First-principles data

1. Si(OEt)4 adsorbed on amorphous SiO2 with 4.1 OH per nm², coverage 0.69 per nm², intact: r²SCAN+rVV10 (remark: one small patch, and a learned potential made the glass; the surface is metastable, as it has a lower form) shortest O-H···O hydrogen bond length, from surface H to acceptor O 1.62 Å, largest adsorption-induced change in C-O bond length 0.021 Å, largest adsorption-induced change in Si-O bond length 0.014 Å